transition-state theory on r2SCAN+rVV10 predicts that the reaction OctPO3H2 → C8H18O3P* + H* (by O-H scission; OctPO3H2 = octylphosphonic acid) on amorphous HfO2 surface bearing 6.7 OH groups per nm² (lateral cell area 2.39 nm², under 10 Pa of gas) (remark: this method missed its lab check on sticking probabilities; a lower path may exist; one patch of a glass that a learned potential made; the product can fall back, so it assumes a further step that takes 1 s; with estimated vibrations) has a log10(net TOF / s⁻¹) at 150 °C, without competing reactions of 4.2, a log10(net TOF / s⁻¹) at 250 °C, without competing reactions of 3.6, a log10(net TOF / s⁻¹) at 350 °C, without competing reactions of 2.9 and a log10(net TOF / s⁻¹) at 450 °C, without competing reactions of 0.8.